First-principles data

MoP (space group P-6m2, no. 187), biaxial ε_∥ = +3%, (11-20) plane
functional: PBEsol+DMFT
largest lasting moment of a d shell in the paramagnet: 0.100 μB
largest instantaneous moment of a d shell: 1.729 μB
mass enhancement of the quasiparticles: 1.099

Rh3CoGa2 (space group P-3m1)
functional: MN15-L
density of states within about 0.2 eV of the Fermi level: 0.799 states/eV per atom
spin polarisation near the Fermi level: -80.80 %
largest spin moment on one atom: 2.316 μB

Sr3In4 (space group Immm, no. 71)
functional: PET-OMAD-S (machine-learned potential)
remark: without LO-TO splitting
highest zone-center phonon frequency: 160 cm⁻¹

Au2InSn (space group R3m, no. 160)
functional: PET-OMAD-S (machine-learned potential)
bulk modulus: 78 GPa